formula  space group  system  functional  result  measured
MoSe  C2/m  no spin  r²SCAN+rVV10  density 6.98 g/cm³; cohesive energy 4.60 eV/atom; states at Fermi level 0.392 per eV per atom  -
MnTiF6  No. 148  -  r²SCAN+U  density 3.21 g/cm³; energy above competing phases -68 meV/atom  MnTiF6 (VF3 type, R-3c): density = 3.09 g/cm³ (powder, X-ray density)
Ba2WS5  No. 14  -  r²SCAN  density 4.07 g/cm³; energy above competing phases 53 meV/atom; cohesive energy 4.87 eV/atom  -
Ba3BiAs  No. 63  -  r²SCAN+rVV10  density 5.31 g/cm³; energy above competing phases 41 meV/atom; cohesive energy 3.69 eV/atom  -
RuPSe  P21/c  -  r²SCAN+rVV10  density 7.10 g/cm³; cohesive energy 5.02 eV/atom  density = 7.14 g/cm³ (arsenopyrite type, 298 K, X-ray density)
NiIn4C2  No. 147  -  r²SCAN  density 6.68 g/cm³; energy above competing phases 29 meV/atom; cohesive energy 4.27 eV/atom; states at Fermi level 0.26 per eV per atom  -
Ca2Cu5N3  No. 47  -  r²SCAN  density 5.28 g/cm³; energy above competing phases 159 meV/atom; cohesive energy 4.04 eV/atom; states at Fermi level 0.08 per eV per atom  -
MgAl2SiO6  No. 14  -  r²SCAN  density 3.37 g/cm³; energy above competing phases 24 meV/atom; cohesive energy 6.23 eV/atom  -
BaGe2O4  No. 33  -  r²SCAN  density 4.47 g/cm³; energy above competing phases 78 meV/atom; cohesive energy 5.13 eV/atom  -
NiCoMoS4  No. 25  -  r²SCAN+rVV10  density 5.16 g/cm³; energy above competing phases 43 meV/atom; cohesive energy 4.70 eV/atom; states at Fermi level 0.24 per eV per atom  -
CuNiRu2O6  No. 2  -  r²SCAN+U  density 6.67 g/cm³; energy above competing phases 169 meV/atom  -
RuV2O5  No. 2  -  r²SCAN+U  density 5.66 g/cm³; energy above competing phases 40 meV/atom; states at Fermi level 0.35 per eV per atom  -